DFT results

At the HSE06 level, interstitial Ga in zinc-blende GaP [F-43m] (in its lowest form at each charge) (remark: not checked against measurements) shows a ΔE_f (q = +3, E_F = E_VBM) at a hydrostatic volume change ΔV/V_0 = -1.5% of 204 meV, a ΔE_f (q = +3, E_F = E_VBM) at a hydrostatic volume change ΔV/V_0 = +1.5% of -199 meV, a formation enthalpy change of the defect in charge state +3 with -2% equibiaxial strain in the (001) plane, Fermi energy at the valence-band edge of 548 meV, a formation enthalpy change of the defect in charge state +3 with +2% equibiaxial strain in the (001) plane, Fermi energy at the valence-band edge of 101 meV, a change in defect formation energy at -1% strain under uniaxial stress along [110], charge state +3, Fermi level at the VBM of 255 meV and a change in defect formation energy at +1% strain under uniaxial stress along [110], charge state +3, Fermi level at the VBM of 26 meV. According to HSE06, Ga on Zn's site in InGaZnO4 [P2/m] (with its cations ordered, in its lowest form at each charge) (remark: not checked against measurements) has a ΔE_f (q = +1, E_F = E_VBM) at a hydrostatic volume change ΔV/V_0 = -1.5% of 5 meV, a ΔE_f (q = +1, E_F = E_VBM) at a hydrostatic volume change ΔV/V_0 = +1.5% of -5 meV, a formation enthalpy change of the defect in charge state +1 with -2% equibiaxial strain in the (001) plane, Fermi energy at the valence-band edge of -209 meV, a formation enthalpy change of the defect in charge state +1 with +2% equibiaxial strain in the (001) plane, Fermi energy at the valence-band edge of 161 meV, a change in defect formation energy at -1% strain under uniaxial stress along [100], charge state +1, Fermi level at the VBM of -28 meV and a change in defect formation energy at +1% strain under uniaxial stress along [100], charge state +1, Fermi level at the VBM of 27 meV. At the HSE06 level, interstitial H in β-SiC (in its lowest form at each charge) (remark: not checked against measurements) shows a ΔE_f (q = +1, E_F = E_VBM) at a hydrostatic volume change ΔV/V_0 = -1.5% of 40 meV, a ΔE_f (q = +1, E_F = E_VBM) at a hydrostatic volume change ΔV/V_0 = +1.5% of -40 meV, a formation energy relative to the unstrained crystal at -2% biaxial strain in the (001) plane, most stable orientation, defect charge +1, Fermi energy at the valence band edge of 130 meV, a formation energy relative to the unstrained crystal at +2% biaxial strain in the (001) plane, most stable orientation, defect charge +1, Fermi energy at the valence band edge of 34 meV, a formation enthalpy change of the defect in charge state +1 with uniaxial loading along [110] to -1% strain, preferred orientation, Fermi energy at the valence-band edge of 63 meV and a formation enthalpy change of the defect in charge state +1 with uniaxial loading along [110] to +1% strain, preferred orientation, Fermi energy at the valence-band edge of -7 meV. According to HSE06, Pt at the Si position in β-Si3N4 [P6_3/m] (in its lowest form at each charge) (remark: the supercell may bias an open shell's anisotropy; not checked against measurements) has a ΔE_f (q = -1, E_F = E_VBM) at a hydrostatic volume change ΔV/V_0 = -1.5% of 179 meV, a ΔE_f (q = -1, E_F = E_VBM) at a hydrostatic volume change ΔV/V_0 = +1.5% of -188 meV, a formation enthalpy change of the defect in charge state -1 with -2% equibiaxial strain in the (001) plane, Fermi energy at the valence-band edge of 248 meV, a formation enthalpy change of the defect in charge state -1 with +2% equibiaxial strain in the (001) plane, Fermi energy at the valence-band edge of -419 meV, a formation enthalpy change of the defect in charge state -1 with uniaxial loading along [100] to -1% strain, preferred orientation, Fermi energy at the valence-band edge of -59 meV and a formation enthalpy change of the defect in charge state -1 with uniaxial loading along [100] to +1% strain, preferred orientation, Fermi energy at the valence-band edge of -216 meV.